Calculated properties

compound  space group  case  method  resistivity times mean free path, ρλ (in the basal plane) [10⁻¹⁶ Ω m²]  resistivity times mean free path, ρλ (along c) [10⁻¹⁶ Ω m²]
YAu2  I4/mmm  on the lattice of ScAu2  DFT-PBEsol  14.43  13.97